Computed values

At the PBEsol ΔSCF on r2SCAN+rVV10 geometries level, a C atom (in CH3AlCl; bonded to 3 H and Al) of the adsorbed product of the step O-H* + AlMe2Cl → O-AlMeCl* + CH4 on α-cristobalite SiO2(101) with 4.9 single silanols per nm² (coverage 0.61 per nm²) (remark: its lab check passed, but had no case like this; the product may have lower forms) shows a core-level C 1s binding energy (from the vacuum level of the adsorbate-free surface, calibrated to one measured line) of 289.35 eV.
According to HSE06 ΔSCF on r2SCAN+rVV10 geometries, a C atom (bonded to 3 F and C; one of 2 alike) of intact adsorbed hexafluoroacetylacetone (enol) on clean m-HfO₂(1̄11) (adsorption density 0.76 nm⁻²) (remark: its lab check passed, but had no case like this; at best metastable, as a reacted form is lower) has a core-level C 1s binding energy (from the vacuum level of the adsorbate-free surface, calibrated to one measured line) of 297.88 eV.
According to PBEsol ΔSCF on r2SCAN+rVV10 geometries, a C atom (in CH3; bonded to 3 H, and to 3 Ru of the surface) of reacted SiMe3F (split into C2H6FSi (on Ru) and CH3 (on Ru)) on Ru(0001) (clean surface) (adsorption density 0.99 nm⁻²) (remark: its lab check passed, but had no case like this; other products may be lower) has a core-level C 1s binding energy (from the Fermi level, calibrated to one measured line) of 284.66 eV.
At the RPBE ΔSCF on r2SCAN+rVV10 geometries level, a C atom (bonded to 3 H and C) of intact adsorbed EtSH on O-covered Mo(110) (0.50 ML, threefold sites, 2×1) (adsorption density 0.89 nm⁻²) (remark: its lab check passed, but had no case like this; at best metastable, as a reacted form is lower; the hole is probably overscreened in this small cell) shows a core-level C 1s binding energy (from the Fermi level, calibrated to one measured line) of 285.45 eV.